At the rev-vdW-DF2 level, β-SnSe (uniaxially strained by +0.8% along [001]) shows a distance from Sn to its farthest first-shell neighbor of 3.030 Å and a strain averaged over the two transverse directions of -0.225 %. According to rev-vdW-DF2, Sn2Ge2Se3Te in Pm (uniaxially strained by +1.6% along [010]) (remark: doubtful) has a distance from Sn to its farthest first-shell neighbor of 3.506 Å. According to GGA-PBEsol, Sn4S5Se3 in Cm ((001)-plane biaxial strain: -1%) has a distance from Sn to its farthest first-shell neighbor of 2.700 Å and an εzz (z normal to the (001) plane) of 0.442 %. According to GGA-PBEsol, Cu2NiSn in Amm2 has a distance from Sn to its farthest first-shell neighbor of 2.727 Å. According to rev-vdW-DF2, SnGe3Te4 in Pm ((001)-plane biaxial strain: -2%) has a distance from Sn to its farthest first-shell neighbor of 3.217 Å and an εzz (z normal to the (001) plane) of 0.480 %. At the GGA-PBE level, Sn3Ge3N8 in Pm ((100)-plane biaxial strain: +2.25%) shows a distance from Sn to its farthest first-shell neighbor of 2.115 Å and an εzz (z normal to the (100) plane) of -2.308 %. At the GGA-PBEsol level, SnSi11 in Cm ((001)-plane biaxial strain: -1.5%) shows a distance from Sn to its farthest first-shell neighbor of 2.529 Å and an εzz (z normal to the (001) plane) of 1.149 %. At the r²SCAN level, Sn4GeSi3 in Pmm2 shows a distance from Sn to its farthest first-shell neighbor of 2.775 Å. According to GGA-PBEsol, Au3Ag3Sn2 in Pmm2 (at 5 GPa) has a distance from Sn to its farthest first-shell neighbor of 3.012 Å and a ΔV/V0 of -4.183 %. According to r2SCAN+D3(BJ), H12CuSnN2O6 in P-1 (+3% biaxial strain in the (100) plane) has a distance from Sn to its farthest first-shell neighbor of 2.107 Å and an εzz (z normal to the (100) plane) of -1.286 %. According to GGA-PBEsol, Li2Sn2O5 in Ccc2 has a distance from Sn to its farthest first-shell neighbor of 2.005 Å. According to GGA-PBEsol, Sn5Ge11 in Pmm2 ((010)-plane biaxial strain: -1.5%) has a distance from Sn to its farthest first-shell neighbor of 2.651 Å and an εzz (z normal to the (010) plane) of 1.039 %. At the GGA-PBEsol level, SnWO5 in Pm (uniaxially strained by -1.2% along [100]) shows a distance from Sn to its farthest first-shell neighbor of 2.157 Å and a strain averaged over the two transverse directions of 0.173 %. At the GGA-PBEsol level, Sn2Si3Ge5 in C2 (uniaxially strained by -1% along [100]) shows a distance from Sn to its farthest first-shell neighbor of 2.634 Å and a strain averaged over the two transverse directions of 0.250 %. At the r²SCAN level, SnPb2SiGe4 in Amm2 shows a distance from Sn to its farthest first-shell neighbor of 2.664 Å. At the GGA-PBEsol level, CaPtCdSn in Amm2 ((010)-plane biaxial strain: -1.5%) shows a distance from Sn to its farthest first-shell neighbor of 3.484 Å and an εzz (z normal to the (010) plane) of 1.298 %. At the rev-vdW-DF2 level, Sn2SiS4 in P21/c (+1.5% uniaxial strain along [010]) shows a distance from Sn to its farthest first-shell neighbor of 2.839 Å and a strain averaged over the two transverse directions of -0.429 %. According to GGA-PBEsol, Ge2SnSiO8 in P1 ((001)-plane biaxial strain: -0.75%) has a distance from Sn to its farthest first-shell neighbor of 1.946 Å and an εzz (z normal to the (001) plane) of 0.282 %. At the GGA-PBE level, SnSi3Ge4 in Amm2 ((010)-plane biaxial strain: +2.4%) shows a distance from Sn to its farthest first-shell neighbor of 2.632 Å and an εzz (z normal to the (010) plane) of -1.086 %. At the PBE+D3(BJ) level, SnPtS4 in P2/m ((100)-plane biaxial strain: -1%) shows a distance from Sn to its farthest first-shell neighbor of 2.568 Å and an εzz (z normal to the (100) plane) of 1.479 %. At the PBE+D3(BJ) level, SnGeF8 in C2/m (uniaxially strained by +1% along [010]) shows a distance from Sn to its farthest first-shell neighbor of 2.084 Å and a strain averaged over the two transverse directions of -0.049 %. At the GGA-PBE level, olivine-type Mg2SnS4 (uniaxially strained by +2.4% along [010]) shows a distance from Sn to its farthest first-shell neighbor of 2.432 Å and a strain averaged over the two transverse directions of -0.595 %. At the r²SCAN level, SnSi3C2Ge2 in Pm ((010)-plane biaxial strain: -0.8%) shows a distance from Sn to its farthest first-shell neighbor of 2.232 Å and an εzz (z normal to the (010) plane) of 0.361 %. At the GGA-PBE level, SnSi2Ge3 in Imm2 ((001)-plane biaxial strain: +1.2%) shows a distance from Sn to its farthest first-shell neighbor of 2.688 Å and an εzz (z normal to the (001) plane) of -0.897 %. At the r²SCAN level, Ag3Cu3Sn2 in Pm (uniaxially strained by +1% along [001]) shows a distance from Sn to its farthest first-shell neighbor of 3.136 Å and a strain averaged over the two transverse directions of -0.388 %. According to GGA-PBE, Ba2TiSnO6 in Pmm2 (at 3 GPa) has a distance from Sn to its farthest first-shell neighbor of 2.104 Å and a ΔV/V0 of -2.254 %. According to GGA-PBE, Sn3GeO8 in Cmmm (uniaxially strained by -2% along [001]) has a distance from Sn to its farthest first-shell neighbor of 2.116 Å and a strain averaged over the two transverse directions of 0.742 %. At the r²SCAN level, Sn2CSi5 in Cmm2 (-1.5% uniaxial strain along [010]) shows a distance from Sn to its farthest first-shell neighbor of 2.543 Å and a strain averaged over the two transverse directions of 0.357 %. According to rev-vdW-DF2, Sn2SSe in Amm2 ((001)-plane biaxial strain: -3%) has a distance from Sn to its farthest first-shell neighbor of 2.900 Å and an εzz (z normal to the (001) plane) of 1.399 %. At the GGA-PBEsol level, ε-Cu3Sn in Pmmn ((001)-plane biaxial strain: +2.4%) shows a distance from Sn to its farthest first-shell neighbor of 2.790 Å and an εzz (z normal to the (001) plane) of -3.183 %. According to GGA-PBEsol, SnGeSi2O8 in Cmm2 has a distance from Sn to its farthest first-shell neighbor of 2.024 Å. According to GGA-PBE, Sn3SiO8 in Cmmm (at 15 GPa) has a distance from Sn to its farthest first-shell neighbor of 2.072 Å and a ΔV/V0 of -6.401 %.